Formula & Space group & System & Theory & Remark & Cell volume per atom [Å³ per atom] \\
\hline
Ga6PdBa & P4/mmm, No. 123 & +1% biaxial strain in the (001) plane & DFT (PBEsol) & - & 20.1 \\
RuNiGe2 & P21/m, No. 11 & - & PET-OMat-S (machine-learned potential) & - & 14.1 \\
MoTi3Si4C8 & R3m, No. 160 & at 1.5 GPa & PET-OMat-S (machine-learned potential) & - & 11.7 \\
MnCoB2 & Pmc21 & - & SevenNet-l3i5 (machine-learned potential) & - & 7.9 \\
AuSnBi & C2 & - & DFT (PBEsol) & - & 26.3 \\
Fe2CsAs2 & I4/mmm, No. 139 & - & r2SCAN meta-GGA & doubtful & 21.6 \\
InAl3Cu2Ag & Amm2, No. 38 & - & HSE06 hybrid DFT & - & 16.3 \\
MnFe4Co4Ni & P4mm & - & DFT (PBEsol) & - & 10.5 \\
Al3Pd4Hf & R-3m, No. 166 & - & LAK & - & 15.9 \\
PbAs & C2/m & -3% uniaxial strain along [001] & r2SCAN+rVV10 & - & 29.6 \\
Pt3PdLa4Si4 & C2, No. 5 & -1% biaxial strain in the (001) plane & DFT (PBEsol) & - & 21.4 \\
Mg3MnO4 & Cmmm & - & r2SCAN+rVV10 & - & 9.6 \\
ordered CrS1.5Se0.5 & P3m1, No. 156 & - & r2SCAN+D3(BJ) & - & 16.9 \\
Sc2Ge2Se7 & C2/m & - & MACE-MPA-0 (machine-learned potential) & - & 28.4 \\
Co5Al & P-62m & - & r2SCAN meta-GGA & doubtful & 11.1 \\
Cu3Ag5 & P2/m, No. 10 & - & DFT (PBEsol) & - & 14.7 \\